Relaxed structures from a DFT study of the gas-phase oxidative addition Ir(EtCp)(CO) + SiH2Cl2 → IrH(SiHCl2)(EtCp)(CO)

They can include metastable forms and fragments. Learned potentials proposed many of the starting structures.

A free molecule (8 C, 2 Cl, 11 H, 1 Ir, 1 O and 1 Si atoms, singlet), relaxed in ωB97X-D3(BJ):
24
pbc="F F F"
Ir 0.017 -1.145 0.496
C 1.273 1.425 -1.89
H 2.286 1.243 -1.498
H 1.363 2.129 -2.731
H 0.882 0.474 -2.282
C 0.341 1.982 -0.816
H -0.671 2.104 -1.231
H 0.679 2.988 -0.51
C 0.238 1.132 0.423
C 1.324 0.588 1.2
H 2.383 0.678 0.955
C 0.796 -0.077 2.341
H 1.37 -0.576 3.121
C -0.637 0.016 2.27
H -1.348 -0.386 2.989
C -0.966 0.783 1.106
H -1.974 1.037 0.777
C 0.98 -2.019 -0.827
O 1.572 -2.565 -1.643
Cl -2.348 -0.493 -2.146
Si -1.883 -1.81 -0.605
H -1.911 -3.144 -1.241
Cl -3.54 -1.768 0.639
H -0.225 -2.595 1.103

An intermediate (8 C, 2 Cl, 11 H, 1 Ir, 1 O and 1 Si atoms, triplet), relaxed in ωB97X-D3(BJ):
24
pbc="F F F"
Ir -0.45 0.379 0.986
C -0.833 -1.406 -2.359
H -1.629 -0.804 -1.895
H -0.956 -2.451 -2.032
H -0.977 -1.382 -3.45
C 0.543 -0.856 -1.989
H 1.333 -1.458 -2.471
H 0.654 0.169 -2.375
C 0.822 -0.833 -0.511
C 0.352 -1.745 0.476
H -0.303 -2.597 0.299
C 0.876 -1.343 1.752
H 0.702 -1.848 2.701
C 1.714 -0.208 1.551
H 2.261 0.333 2.322
C 1.632 0.148 0.167
H 2.158 0.971 -0.315
C -2.169 0.268 1.736
O -3.214 0.151 2.19
Cl -1.4 2.294 -1.189
Si -0.583 2.721 0.756
H 0.025 2.064 2.098
H -1.631 3.593 1.315
Cl 1.074 3.841 0.237
